Computed values

compound	space group	system	theory	remark	formation energy [eV/atom]
Tb3Co3Ga	#63	-	DFT-PBE	-	-0.3
Si3Ge3P8	Pm	-	WC	doubtful: it includes the strain energy of another functional's geometry	0.1
PtNi4Si10	Immm	-	DFT-PBE	-	-0.4
Ba2TiNbO6	#225	-	MACE-MPA-0 (machine-learned potential)	-	-3.1
CrSb	#194	from an initial WZ structure	AM05	doubtful: it includes the strain energy of another functional's geometry	0.6
Sr2TiPbO6	#225	-	DFT-PBE	-	-2.4
ScB5P6	#38	-	rev-vdW-DF2	-	0.2
Ge7Si	P3m1	-	DFT (LDA)	doubtful: it includes the strain energy of another functional's geometry	0.0